Calculated properties

[RPBE on r2SCAN+rVV10 geometries] one Cs atom on free-standing monolayer 1H-WSe2 with two neighbouring empty Se columns (remark: the same calculation in r2SCAN+rVV10 missed its lab check): Eb at the lowest-energy site, relative to the free atom (positive = bound) = 2.06 eV, energy of the transition state for crossing the sheet, with the free atom as zero = 2.15 eV, energy change from an adatom on the pristine sheet to the most stable site = -1.44 eV, relative energy of the pass-through transition state (zero: adatom on pristine sheet) = 2.78 eV
[HSE06+rVV10 on r2SCAN+rVV10 geometries] one V atom on free-standing monolayer 1H-MoSe2 with a vacancy of one Mo and all its six Se neighbours (remark: the same calculation in r2SCAN+rVV10 missed its lab check; includes a lasting relaxation of the sheet; the empty opening is metastable): Eb at the lowest-energy site, relative to the free atom (positive = bound) = 6.27 eV, energy change from an adatom on the pristine sheet to the most stable site = -4.66 eV
[HSE06-D3(BJ) on r2SCAN+rVV10 geometries] one F atom on free-standing monolayer 1H-MoS2 with a double S vacancy spanning both faces at minimum separation (remark: barely checked against measurements): binding energy Eb at the lowest-energy site (with respect to the isolated atom, positive for binding) = 4.50 eV, deepest-site binding energy relative to ½ F2 (negative if favourable) = -3.75 eV, deepest-site energy with respect to the adsorbed atom on the undefected layer = -3.37 eV
[rev-vdW-DF2 on r2SCAN+rVV10 geometries] single F atom on suspended graphene containing a 21.8° pentagon-heptagon tilt grain boundary (remark: barely checked against measurements): binding energy Eb at the lowest-energy site (with respect to the isolated atom, positive for binding) = 2.48 eV, deepest-site binding energy relative to ½ F2 (negative if favourable) = -1.31 eV, deepest-site energy with respect to the adsorbed atom on the undefected layer = -0.59 eV
[PBEsol on rescaled r2SCAN geometries] Ru in #194, interstitial H paired with Mo substituting for Ru, supercell of 96 sites, pair distance 1.99 Å, 4 shared host neighbours, H with 5 neighbouring Ru (remark: not checked against measurements): Eb (positive if bound) = 0.044 eV
[r2SCAN+rVV10] one H atom on free-standing graphene with a divacancy whose 4 rim atoms are replaced by N and O in turn (remark: barely checked against measurements): binding energy Eb at the lowest-energy site (with respect to the isolated atom, positive for binding) = 3.19 eV, deepest-site binding energy relative to ½ H2 (negative if favourable) = -0.86 eV, deepest-site energy with respect to the adsorbed atom on the undefected layer = -2.34 eV
[RPBE on rescaled r2SCAN geometries] Cu in Fm-3m, Mn-Cl pair (Mn on Cu's site and Cl on Cu's site), 108-site supercell, 3.74 Å apart, on lattice sites 3.57 Å apart, sharing 4 host neighbours (remark: the same calculation in r2SCAN missed its lab check on indium's pairs in Cu and Ag): Eb (positive if bound) = -0.029 eV
[rev-vdW-DF2 on r2SCAN+rVV10 geometries] single Ti adatom on free-standing pristine monolayer 1H-MoS2 under 4% biaxial tensile strain (remark: the same calculation in r2SCAN+rVV10 missed its lab check): Eb at the lowest-energy site, relative to the free atom (positive = bound) = 3.40 eV
[r2SCAN+rVV10] one hafnium atom on an unsupported 1H-MoSe2 monolayer with two neighbouring columns of selenium removed (remark: this method missed its lab check; at its deepest site the atom has taken the place of one Mo, which it pushed off): Eb at the lowest-energy site, relative to the free atom (positive = bound) = 7.18 eV, most favorable site energy measured from bulk hafnium = -0.50 eV, energy change from an adatom on the pristine sheet to the most stable site = -4.87 eV
[RPBE on r2SCAN+rVV10 geometries] single Sc atom on free-standing monolayer 1H-MoSe2 with a V_MoSe3 vacancy complex (one Mo and three neighbouring Se, cut from the upper face) (remark: the same calculation in r2SCAN+rVV10 missed its lab check): Eb at the lowest-energy site, relative to the free atom (positive = bound) = 5.60 eV, energy change from an adatom on the pristine sheet to the most stable site = -4.30 eV
[r2SCAN+rVV10] Cd single atom + V_Se(top) in free-standing InSe monolayer (remark: this method missed its lab check; a lower state that displaces an atom of the sheet isn't counted): Eb at the lowest-energy site, relative to the free atom (positive = bound) = 0.34 eV, most favorable site energy measured from bulk cadmium = 0.99 eV, energy change from an adatom on the pristine sheet to the most stable site = -0.14 eV
[RPBE on rescaled r2SCAN geometries] NiSi in #62, Al_Si–Al_Si defect pair, MnP-type structure, 96-site supercell, pair separation 3.28 Å, lattice-site separation 3.33 Å, 2 shared host neighbors (remark: not checked against measurements): Eb (positive if bound) = -0.010 eV
[rev-vdW-DF2 on r2SCAN+rVV10 geometries] one Mo atom on free-standing monolayer 1H-MoTe2 with one Te vacancy in the upper face (remark: the same calculation in r2SCAN+rVV10 missed its lab check): Eb at the lowest-energy site, relative to the free atom (positive = bound) = 5.24 eV, energy of the transition state for crossing the sheet, with the free atom as zero = -2.74 eV, energy change from an adatom on the pristine sheet to the most stable site = -4.06 eV, relative energy of the pass-through transition state (zero: adatom on pristine sheet) = -1.55 eV
[r2SCAN+rVV10] one Cs adatom on unsupported monolayer 1H-MoS2 with both S sites of one vertical column occupied by O (remark: this method missed its lab check): Eb at the lowest-energy site, relative to the free atom (positive = bound) = 2.67 eV, energy of the transition state for crossing the sheet, with the free atom as zero = 9.96 eV, most favorable site energy measured from bulk cesium = -1.89 eV, energy at the through-sheet saddle point with respect to bulk cesium = 10.74 eV, energy change from an adatom on the pristine sheet to the most stable site = -0.49 eV, relative energy of the pass-through transition state (zero: adatom on pristine sheet) = 12.14 eV
[r2SCAN meta-GGA] Mo in #229, C-F pair, with C interstitial and F substituting off-center for Mo,, 108-site supercell, C–F distance 2.32 Å, no shared host neighbors, C coordinated by 5 Mo and F by 3 Mo (remark: not checked against measurements; may include binding to the vacancy beside F; the interaction reaches far, so further shells and periodic images may matter): Eb (positive if bound) = 0.774 eV
[rev-vdW-DF2 on r2SCAN+rVV10 geometries] single Sr atom on freestanding 1T-HfSe2 monolayer with two Se vacancies at nearest sites on opposite faces (remark: the same calculation in r2SCAN+rVV10 missed its lab check; the empty opening is metastable): Eb at the lowest-energy site, relative to the free atom (positive = bound) = 2.80 eV, energy of the transition state for crossing the sheet, with the free atom as zero = -1.39 eV, energy change from an adatom on the pristine sheet to the most stable site = 0.36 eV, relative energy of the pass-through transition state (zero: adatom on pristine sheet) = 1.76 eV
[RPBE-D3(0) on r2SCAN+rVV10 geometries] one S atom on free-standing monolayer 1H-WSe2 with a double Se vacancy spanning both faces at minimum separation (remark: barely checked against measurements): binding energy Eb at the lowest-energy site (with respect to the isolated atom, positive for binding) = 5.54 eV, deepest-site energy with respect to the adsorbed atom on the undefected layer = -3.86 eV
[r2SCAN+rVV10] one V atom on a substrate-free GaS single layer with an isolated S vacancy in the uppermost S plane (remark: this method missed its lab check): Eb at the lowest-energy site, relative to the free atom (positive = bound) = 4.03 eV, energy of the transition state for crossing the sheet, with the free atom as zero = -1.27 eV, most favorable site energy measured from bulk vanadium = 0.88 eV, energy at the through-sheet saddle point with respect to bulk vanadium = 3.64 eV, energy change from an adatom on the pristine sheet to the most stable site = -2.53 eV, relative energy of the pass-through transition state (zero: adatom on pristine sheet) = 0.23 eV
[r2SCAN+rVV10] one N atom on free-standing graphene with a divacancy rebuilt as three pentagons and three heptagons (remark: barely checked against measurements): binding energy Eb at the lowest-energy site (with respect to the isolated atom, positive for binding) = 3.72 eV, deepest-site binding energy relative to ½ N2 (negative if favourable) = 1.05 eV, deepest-site energy with respect to the adsorbed atom on the undefected layer = -3.27 eV
[PBEsol on rescaled r2SCAN geometries] NiAl in Pm-3m, Cl-O pair (Cl on Ni's site and O off-centre on a vacant Ni site), CsCl type structure, 108-site supercell (remark: not checked against measurements; may include binding to the vacancy beside O; the two sharing one site, which wasn't tried, may be lower; the interaction reaches far, so further shells and periodic images may matter): binding energy of the lowest-energy configuration found (positive = attractive) = 0.482 eV
[r2SCAN+rVV10] single Cd atom on free-standing monolayer 1H-MoSe2 with a V_MoSe3 vacancy complex (one Mo and three neighbouring Se, cut from the upper face) (remark: this method missed its lab check): Eb at the lowest-energy site, relative to the free atom (positive = bound) = 1.31 eV, energy of the transition state for crossing the sheet, with the free atom as zero = -1.03 eV, most favorable site energy measured from bulk cadmium = 0.02 eV, energy at the through-sheet saddle point with respect to bulk cadmium = 0.30 eV, energy change from an adatom on the pristine sheet to the most stable site = -1.06 eV, relative energy of the pass-through transition state (zero: adatom on pristine sheet) = -0.78 eV
[PBEsol on rescaled r2SCAN geometries] Rh in #225, pair of carbon and oxygen interstitials, supercell of 108 sites, d(C–O) = 2.24 Å, 3 host neighbors in common, CN(C–Rh) = 6, CN(O–Rh) = 4 (remark: not checked against measurements; may not be converged with the cell's size): Eb (positive if bound) = -1.401 eV
[RPBE-D3(0) on r2SCAN+rVV10 geometries] H/h-BN (one atom on a free-standing monolayer with a single N vacancy), relaxed defect asymmetric between its two sides, one designated the upper (remark: barely checked against measurements): binding energy Eb at the lowest-energy site (with respect to the isolated atom, positive for binding) = 3.92 eV, deepest-site binding energy relative to ½ H2 (negative if favourable) = -1.64 eV, deepest-site energy with respect to the adsorbed atom on the undefected layer = -3.88 eV
[RPBE on rescaled r2SCAN geometries] Co in #225, interstitial O paired with Ru substituting for Co, periodic simulation cell of 108 sites (remark: not checked against measurements): binding energy of the lowest-energy configuration found (positive = attractive) = -0.015 eV